{"formula": "Ga7P4As2Sb", "sg": "#160", "case": "uniaxial strain ∥ [0001]: +1.5%, transverse dimensions constant", "xc": "DFT (PBE)", "strain energy per atom [meV atom⁻¹]": 2.017, "σ_uniaxial (tensile > 0) [GPa]": 1.996}
{"formula": "In5P2As2Sb", "sg": "#44", "case": "+3% biaxial strain in (001), no Poisson relaxation", "xc": "GFN1-xTB (tight binding)", "strain energy per atom [meV atom⁻¹]": 17.73, "mean in-plane stress σ_∥ (positive = tensile) [GPa]": 3.112}
{"formula": "wurtzite indium antimonide", "case": "[1-100]–[11-20] shear strain: +2.25%", "xc": "DFT (PBE)", "strain energy per atom [meV atom⁻¹]": 0.985, "τ [GPa]": 0.411}
{"formula": "Pd2SeTe", "sg": "#187", "case": "+2% biaxial strain in (0001), no Poisson relaxation", "xc": "PET-MAD-S 1.6 (machine-learned potential)", "strain energy per atom [meV atom⁻¹]": 11.07, "mean in-plane stress σ_∥ (positive = tensile) [GPa]": 4.155}
{"formula": "Cu2InAlO4", "sg": "#10", "case": "-0.8% (001) biaxial strain", "xc": "MACE-MPA-0 (machine-learned potential)", "strain energy per atom [meV atom⁻¹]": 1.252, "mean in-plane stress σ_∥ (positive = tensile) [GPa]": -2.069}
{"formula": "Ge2Si3C3Sn2", "sg": "#160", "case": "+2% biaxial strain in (0001), no Poisson relaxation", "xc": "PET-OMat-S (machine-learned potential)", "strain energy per atom [meV atom⁻¹]": 9.604, "mean in-plane stress σ_∥ (positive = tensile) [GPa]": 4.268}
{"formula": "MgLa2ZrO6", "sg": "P21/c", "case": "-0.75% uniaxial strain along [100]", "xc": "MACE-MPA-0 (machine-learned potential)", "strain energy per atom [meV atom⁻¹]": 0.446, "σ_uniaxial (tensile > 0) [GPa]": -1.393}
{"formula": "In3GaSe3S", "sg": "#156", "case": "-0.8% (0001) biaxial strain", "xc": "PET-OMAD-S+D3(BJ) (machine-learned potential)", "strain energy per atom [meV atom⁻¹]": 1.024, "mean in-plane stress σ_∥ (positive = tensile) [GPa]": -0.791}
{"formula": "Si2GeSn", "sg": "#8", "case": "-1% (001) biaxial strain", "xc": "SevenNet-0 (machine-learned potential)", "strain energy per atom [meV atom⁻¹]": 1.477, "mean in-plane stress σ_∥ (positive = tensile) [GPa]": -0.975}
{"formula": "Pd2Ni2SiGe3", "sg": "#6", "case": "uniaxial [100] strain of +3%", "xc": "r2SCAN meta-GGA", "remark": "doubtful", "strain energy per atom [meV atom⁻¹]": 5.631}
{"formula": "InGa3Te2Se2", "sg": "P3m1", "case": "+1% biaxial strain in the (0001) plane", "xc": "PET-OMat-S+D3(BJ) (machine-learned potential)", "strain energy per atom [meV atom⁻¹]": 1.629, "mean in-plane stress σ_∥ (positive = tensile) [GPa]": 0.876}
{"formula": "GaAs (gallium arsenide)", "case": "uniaxial [111] strain of -1%", "xc": "GFN1-xTB (tight binding)", "strain energy per atom [meV atom⁻¹]": 0.626, "σ_uniaxial (tensile > 0) [GPa]": -0.854}